Relaxed structures from a DFT study of Al on Zr's site next to C on O's site in HfZrO4 (Pc); polar orthorhombic phase, Hf and Zr in alternate (001) planes, on the O site with 1 Hf and 2 Zr at a mean 2.11 Å

They can include metastable forms, forms that only their symmetry keeps from distorting, and reference structures, such as a clean host or a free molecule. Many lattices were held, and may come from another functional. Learned potentials proposed many of the starting structures, and made any amorphous part.

A supercell with the defect (1 Al, 1 C, 24 Hf, 95 O and 23 Zr atoms, net moment 1 μB), relaxed in HSE06:
144
Lattice="-5.2731 -10.1022 5.0861 -5.25 5.0511 -10.1482 5.2808 -5.0511 -10.1641" pbc="T T T"
Al -0.086 -1.153 -17.093
O -1.37 -4.857 -16.473
O -1.335 0.09 -16.522
O -0.678 -2.153 -15.708
Hf -2.431 -6.241 -15.219
Hf 0.211 -3.909 -15.194
Hf -2.465 -1.173 -15.172
O -3.802 -5.22 -13.964
O -1.187 0.209 -13.958
O -1.173 -4.873 -13.946
O -3.814 -0.164 -13.941
O -4.552 -7.889 -13.401
O -1.897 -7.238 -13.445
O -4.533 -2.86 -13.441
O 0.72 -2.885 -13.391
O -1.948 -2.148 -13.349
Zr -2.759 -8.91 -12.688
Zr -5.41 -6.225 -12.678
Zr -0.129 -6.244 -12.674
Zr -2.771 -3.864 -12.664
Zr 2.497 -3.859 -12.697
Zr -0.149 -1.181 -12.688
Zr -2.784 1.204 -12.657
O 3.879 -4.878 -11.481
O -4.014 -10.283 -11.391
O -1.394 -9.92 -11.401
O -4.029 -5.226 -11.4
O 1.252 -5.227 -11.418
O -1.39 -4.87 -11.401
O -4.03 -0.2 -11.394
O -1.403 0.193 -11.398
O -0.716 -7.25 -10.88
O -5.967 -7.246 -10.852
O -3.339 -2.851 -10.856
O 1.929 -2.858 -10.873
O -5.982 -2.214 -10.881
O -3.339 -7.899 -10.848
O -0.713 -2.181 -10.849
O -3.403 2.214 -10.846
Hf 0.21 -8.917 -10.15
Hf 2.87 -6.17 -10.192
Hf 0.194 -3.87 -10.16
Hf -5.168 1.213 -10.188
Hf -2.426 -11.267 -10.146
Hf -5.053 -8.88 -10.104
Hf -2.433 -6.223 -10.133
Hf -5.072 -3.875 -10.138
Hf -2.457 -1.147 -10.137
O 3.94 -4.765 -8.985
O -3.809 -10.276 -8.877
O -1.167 -9.929 -8.88
O 1.427 -5.294 -8.889
O -3.811 -5.222 -8.874
O -6.437 -4.876 -8.875
O -1.184 -4.862 -8.884
O -3.817 0.003 -8.865
O -6.455 0.099 -8.891
O -1.161 0.174 -8.887
O 3.582 -7.439 -8.529
O -1.918 -12.282 -8.361
O 0.8 -7.913 -8.354
O -1.883 -7.243 -8.352
O 0.729 -2.9 -8.366
O -4.529 -2.829 -8.371
C -5.477 2.626 -8.389
O -4.535 -7.909 -8.327
O -7.185 -7.221 -8.323
O -7.178 -2.207 -8.344
O -1.933 -2.151 -8.336
Zr 2.524 -3.909 -7.657
Zr -0.147 -11.317 -7.592
Zr 2.476 -8.99 -7.612
Zr -2.762 -8.925 -7.591
Zr -5.419 -6.227 -7.584
Zr -0.131 -6.232 -7.612
Zr -8.053 -3.867 -7.585
Zr -2.767 -3.863 -7.607
Zr -5.405 -1.187 -7.594
Zr -0.114 -1.21 -7.635
Zr -2.693 1.153 -7.541
O -1.38 0.168 -6.351
O -4.039 -10.282 -6.334
O 1.238 -10.276 -6.343
O -1.398 -9.925 -6.327
O -9.323 -5.24 -6.343
O -4.033 -5.231 -6.324
O 1.252 -5.235 -6.332
O -6.671 -4.854 -6.315
O -1.391 -4.872 -6.338
O -4.013 -0.189 -6.327
O -0.716 -12.306 -5.789
O -3.338 -7.902 -5.79
O 1.952 -7.901 -5.822
O -5.995 -7.25 -5.786
O -0.696 -7.251 -5.802
O -3.35 -2.861 -5.812
O 1.952 -2.877 -5.801
O -8.629 -2.818 -5.828
O -5.972 -2.193 -5.792
O -0.701 -2.202 -5.824
O -3.393 2.219 -5.834
Hf -2.435 -11.291 -5.06
Hf -5.078 -8.921 -5.077
Hf 0.198 -8.921 -5.071
Hf -7.745 -6.207 -5.06
Hf -2.433 -6.22 -5.062
Hf -5.073 -3.882 -5.058
Hf 0.206 -3.869 -5.08
Hf -2.442 -1.199 -5.087
Hf 0.182 -14.013 -5.013
O -8.955 -5.053 -3.887
O -1.198 0.185 -3.853
O -3.819 -10.276 -3.818
O -1.183 -9.908 -3.814
O -3.79 -5.213 -3.8
O -6.394 -4.908 -3.791
O -1.167 -4.878 -3.812
O -3.818 -0.179 -3.813
O -4.584 -7.919 -3.273
O -7.318 -7.233 -3.256
O -1.926 -7.236 -3.276
O -4.554 -2.86 -3.277
O 0.722 -2.858 -3.302
O -1.928 -2.192 -3.347
O -1.946 -12.24 -3.234
Zr -0.155 -1.167 -2.582
Zr -2.78 -8.925 -2.539
Zr -5.41 -6.235 -2.516
Zr -0.149 -6.239 -2.528
Zr -2.776 -3.838 -2.52
O -4.04 -10.298 -1.265
O -1.419 -9.917 -1.25
O -1.436 -4.89 -1.256
O -4.06 -5.236 -1.248
O -0.81 -2.231 -0.902
O -3.369 -7.908 -0.743
O -6.025 -7.283 -0.746
O -3.382 -2.836 -0.738
Hf -2.453 -11.291 0.006
Hf -5.069 -8.931 -0.001
Hf -2.454 -6.256 0.01
O -3.825 -10.271 1.249
O -3.836 -5.255 1.27
O -4.57 -7.92 1.777
